SnBa6GeO2 (Fm-3m); LDA (remark: doubtful: the cell and its end members may not have kept one structure); energy of mixing from Ba3SnO and Ba3GeO in the Pm-3m structure 2.588 meV/atom